Computed values

[r2SCAN ΔSCF] a-InGaZnO (In:Ga:Zn = 2:1:2), O atom (neighbours Ga at 1.82 Å (which has 4 O), Zn at 1.99 Å (4 O), In at 2.06 Å (5 O)), defect-free, quenched sample 1 (remark: not checked against measurements; a learned potential made the glass): ΔE_B(O 1s) with respect to the pristine-film O average = -0.11 eV
[r2SCAN] low-density amorphous InGaZnO4 (5.24 g/cm³), In atom (bonded to 5 O; 2.44 Å from the defect) at an O vacancy holding two H (charge +2; as one H on metal and a hydroxyl; the missing O was bonded to 2 In and 1 Ga; nearest metals Ga at 1.8 Å, In at 2.3 Å, In at 2.4 Å, Ga at 3.2 Å and In at 3.4 Å) (remark: such values missed their lab check, which had only other elements; a learned potential made the glass): ¹¹⁵In NMR quadrupolar coupling parameter C_Q = 247 MHz, EFG asymmetry parameter η = 0.87
[PBEsol on HSE06 geometries] β-Si3N4 (P63/m), Sb on N's site, charge +1, spin 1/2, on the N site with 3 Si at a mean 1.74 Å, about Cs symmetry, nucleus: Sb with 3 Si at 2.41 to 2.61 Å and 2 N at 2.69 Å, part of the defect and with the most spin (remark: this charge is never the stable one): electric quadrupole coupling eQV_zz/h of the antimony-121 nucleus = -375 MHz, Voronoi atomic spin population ρ = 0.323 electrons
[HSE06 on r2SCAN geometries] a-InGaZnO (In:Ga:Zn = 4:1:1), O atom (neighbours Ga at 1.94 Å (which has 5 O), Zn at 2.05 Å (4 O), In at 2.21 Å (5 O), In at 2.23 Å (6 O); 2.57 Å from the defect) at an O vacancy (charge +2; the missing O was bonded to 3 In and 1 Zn; nearest metals Zn at 2.1 Å, In at 2.4 Å, In at 2.7 Å, In at 2.8 Å and Ga at 3.2 Å) (remark: such values missed their lab check; a learned potential made the glass; includes a lasting rearrangement of the glass): C_Q(¹⁷O) = 3.54 MHz, EFG asymmetry parameter η = 0.57
[ωB97M-V//ωB97X-D3(BJ)] SnI⁻ formation by electron attachment to gas-phase SnHI with loss of a neutral hydrogen atom (remark: not checked against measurements): 0 K thermochemical limit for the reaction = 0.99 eV
[r2SCAN+rVV10//rev-vdW-DF2] decomposition of AlH(CH3)2* to AlH(CH3)* + CH3* on the (111) face of Al3Sc terminated by both aluminum and scandium and carrying 16.4 Al adatoms per square nanometer, 1.16 nm² cell (remark: the same calculation in rev-vdW-DF2 missed its lab check on clean surfaces' barriers; the surface itself rearranges; the layer rearranges into a lower form than its reference; an adsorbed state may be short-lived; counts from the reactant's rearranged layer): energy barrier for the surface reaction from the adsorbed initial state = 0.40 eV
[a mean-field microkinetic model on rev-vdW-DF2 (worse than guessing on published processes)] ABC-type thermal ALD of Ir on Ir(111) (A = Ir(EtCp)(chd), B = CH3CH2I, C = H2), doses: 10 Pa for 2 s then 100 Pa for 10 s then 100 Pa for 10 s, with 5 s purges, chd: 1,3-cyclohexadiene (remark: this model missed its lab check; the model has no sink for the precursor's carbon, so any that stays limits growth; no growth of Ir, with solid C favoured; that may be false, as this functional puts deposition too far uphill): net Ir loading per cycle at T = 100 °C = 0.00 atoms/nm², net Ir loading per cycle at T = 200 °C = 0.00 atoms/nm², net Ir loading per cycle at T = 300 °C = 0.00 atoms/nm²
[RPBE//rev-vdW-DF2] reaction cyclo[CH2CH2CH2CHCHCH]* → chd* + H* on Si-terminated C54-TiSi2(111), chd: 1,3-cyclohexadiene (remark: not checked against measurements): reaction energy relative to isolated adsorbed species, without coadsorbate interactions = 0.60 eV